First-principles data

| Formula | Space group | System | Theory | Remark | Result |
|---|---|---|---|---|---|
| monoclinic ordered Ga0.5Al0.5P | Cm, No. 8 | under uniaxial strain of +2.4% in the [010] direction | PBEsol+D3(BJ) | - | effective mass of electrons 0.33 m₀ |
| tetragonal ordered Mn3Ge0.5Si0.5 | P4/mmm, No. 123 | with the lattice vectors of Ru6GeSi | PBE | - | avg. NN distance rNN 2.619 Å; mean distance between the manganese site and the 12 closest atoms 2.694 Å |
| rhombohedral RuCo3Si4 | R3, No. 146 | +2% (0001) biaxial strain, out-of-plane dimension fixed | MACE-MPA-0 (machine-learned potential) | - | E_strain 13.56 meV atom⁻¹; average in-plane stress (tensile positive) 8.916 GPa |
| monoclinic PdN6H12O4 | C2/m, No. 12 | +3.6% (001) biaxial strain, out-of-plane dimension fixed | rev-vdW-DF2 | - | electronic density of states near the Fermi level (within about 0.4 eV) 0.232 states/eV per atom; E_strain 1.240 meV atom⁻¹; average in-plane stress (tensile positive) 1.277 GPa |
| trigonal ordered In1.5Al0.5BN3 | P31m, No. 157 | - | PET-OMat-S (machine-learned potential) | without LO-TO splitting | highest-frequency Γ mode without LO–TO splitting 1022 cm^-1 |
| trigonal Ge2PbC3 | P3m1, No. 156 | - | LDA | - | average volume per atom 13.5 Å3/atom |
| trigonal C5Si | P3m1, No. 156 | biaxial ε∥ = +0.75%, (0001) plane | PBEsol | - | effective mass of electrons 0.42 m₀ |
| orthorhombic KLaZr2O6 | Pmm2, No. 25 | - | r2SCAN | doubtful | b lattice parameter 8.330 Å |
| cubic ordered SrHf0.5Ti0.5O3 | Fm-3m, No. 225 | +2.4% (001) biaxial strain, out-of-plane dimension fixed | PBE | - | average in-plane stress (tensile positive) 8.473 GPa |
| monoclinic ordered In0.4Ga0.2Al0.4Sb | Cm, No. 8 | biaxial ε∥ = -3%, (001) plane | rSCAN | - | effective mass of electrons 0.15 m₀ |
| rhombohedral In6AlP4As3 | R3m, No. 160 | - | r2SCAN | - | mh* (harmonic average over directions) 0.163 m₀ |
| SrSnSe3 | Pnma | - | LDA | doubtful: it includes the strain energy of another functional's geometry | E_f -1.01 eV/atom |
| aluminium (Al) | - | biaxial ε∥ = -1.2%, (110) plane | MEAM (force field) | - | E_strain 1.809 meV atom⁻¹; average in-plane stress (tensile positive) -1.467 GPa |
| Ni2SiGe | Pmc21 | -2.25% uniaxial strain along [010] | PBE | - | longest Ge–neighbour distance in the first coordination sphere 2.454 Å; mean lateral strain ε_lat 0.676 % |
| tetragonal ordered Hf0.5Zr0.5GeO4 | I-4, No. 82 | biaxial ε∥ = -1%, (001) plane | PBE | - | average volume per atom 10.5 Å3/atom |
| TiPbSe2Te2 | - | free-standing 2D crystal | MS2 | - | electronic density of states near the Fermi level (within about 0.2 eV) 0.495 states/eV per atom |